First-principles data

According to hybrid DFT (HSE06), a substitutional W impurity at the Zr site in polar orthorhombic zirconium(IV) oxide has an emission FWHM at 300 K for hole capture in charge state +1 of 0.67 eV. At the hybrid DFT (HSE06) level, a substitutional W impurity at the In site in IGZO (space group R3m, rhombohedral) shows an emission FWHM at 300 K for hole capture in charge state +2 of 0.65 eV. At the DD-RSH-CAM level, a substitutional Si impurity at the Sc site in ordered Sc₀.₁₂₅Al₀.₈₇₅N (space group Cm, monoclinic) (an ordered alloy) (remark: this method missed its lab check on levels) shows an emission FWHM at 300 K for hole capture in charge state 0 of 0.70 eV. According to DD-RSH-CAM, a substitutional Ru impurity at the Ga site in gallium mononitride (remark: a lower state may be missing; a charge may not be stable) has an emission FWHM at 300 K for hole capture in charge state 0 of 0.55 eV. At the hybrid DFT (HSE06) level, a substitutional H impurity at the Te site in hexagonal molybdenum(IV) telluride (remark: this method missed its lab check on levels) shows an emission FWHM at 300 K for hole capture in charge state -1 of 0.19 eV. At the hybrid DFT (HSE06) level, a substitutional As impurity at the Al site in cubic aluminum monophosphide shows a spectral width of the emission at T = 300 K (e⁻ capture, initial q = +2) of 0.31 eV. At the hybrid DFT (HSE06) level, a substitutional Nb impurity at the Al site in aluminium nitride shows a spectral width of the emission at T = 300 K (e⁻ capture, initial q = +2) of 0.70 eV. At the DD-RSH-CAM level, a substitutional In impurity at the Be site in bromellite (beryllium monoxide) (remark: a charge may not be stable; this method missed its lab check on levels) shows an emission FWHM at 300 K for hole capture in charge state 0 of 0.89 eV. According to DD-RSH-CAM, F on O's site in ceria (CeO2) (space group Fm-3m) (remark: this method missed its lab check on levels) has an emission FWHM at 300 K for hole capture in charge state 0 of 0.66 eV. At the hybrid DFT (HSE06) level, a substitutional Mo impurity at the Ti site in tetragonal lead(II) titanate shows a spectral width of the emission at T = 300 K (e⁻ capture, initial q = +2) of 0.64 eV. At the hybrid DFT (HSE06) level, interstitial Cu in anatase TiO2 (space group I41/amd) (remark: a lower state may be missing; this method missed its lab check on levels) shows a spectral width of the emission at T = 300 K (e⁻ capture, initial q = +3) of 0.74 eV. At the DD-RSH-CAM level, Cl on C's site in 4H-SiC (space group P63mc) (on the 2b site with 4 Si neighbours at a mean 1.88 Å) shows an emission FWHM at 300 K for hole capture in charge state +2 of 0.42 eV. According to DD-RSH-CAM, a substitutional Ta impurity at the Al site in YAG (yttrium aluminium garnet) (space group Ia3̄d, cubic) (on the 16a site with 6 O neighbours at a mean 1.92 Å) has an emission FWHM at 300 K for hole capture in charge state +1 of 0.81 eV. At the hybrid DFT (HSE06) level, a Li interstitial defect in monoclinic hafnium(IV) oxide (remark: a lower state may be missing; the carriers may be the host's own; this method missed its lab check on levels) shows an emission FWHM at 300 K for hole capture in charge state 0 of 0.62 eV. According to hybrid DFT (HSE06), a substitutional Ti impurity at the Ge site in rutile germanium(IV) oxide (space group P4₂/mnm, tetragonal) (remark: this method missed its lab check on levels) has an emission FWHM at 300 K for hole capture in charge state -1 of 0.68 eV. At the DD-RSH-CAM level, a substitutional Ta impurity at the Y site in Al₃YN₄ (space group Cm, monoclinic) (an ordered alloy) shows an emission FWHM at 300 K for hole capture in charge state +1 of 0.64 eV.